First-principles data

## near-interfacial V_O defect containing 2 added F atoms, a-SiO2 on a-InGaZnO4, a-InGaZnO4 side of interface 1, d = 1.3 Å
HISS results
remark: one site in one model; a lower structure may be missing; not checked against measurements
E_reaction (passivation, F2 reservoir) at E_F = E_midgap of amorphous InGaZnO4, negative for exothermic: -5.12 eV
passivation energy from 2 HF with H2 as by-product, negative when exothermic, Fermi level mid-gap in amorphous InGaZnO4: 0.96 eV